Calculated properties

Crystal; Space group; Case; Theory; Remark; Result
TiMoCo6; P-6m2; -3% biaxial strain in the (0001) plane, other dimensions held; LDA; -; calculated band gap 0.00 eV
orthorhombic Rb2KCs3O6; Imm2; -; r2SCAN; doubtful: it includes the strain energy of another functional's geometry; formation energy -1.16 eV/atom
monoclinic C2N2O6S2; C2/c; external pressure of 1.5 GPa; r2SCAN+D3(BJ); without LO-TO splitting; ω_max(Γ) 1724 cm-1
orthorhombic CI3F; Pnma; external pressure of 1.5 GPa; HSE06+D3(BJ); -; calculated band gap 2.68 eV
PdSiTe; Pca21; +2% biaxial strain in the (100) plane; SevenNet-l3i5 (machine-learned potential); -; cell volume per atom 20.7 Å³ per atom
hexagonal BeSe (beryllium selenide); P63/mmc; external pressure of 4 GPa; r2SCAN; -; directionally averaged hole effective mass (harmonic mean) 0.396 m₀
CoPd3; R-3m; at 15 GPa; PBEsol+DMFT; -; "maximum long-time d-shell magnetic moment in the paramagnetic phase 1.719 μB; maximum short-time (τ = 0) d-shell moment 1.990 μB; quasiparticle mass enhancement 2.984"
tetragonal FeIrLuB2; I-4m2; -; MACE-MPA-0 (machine-learned potential); without LO-TO splitting; ω_max(Γ) 548 cm-1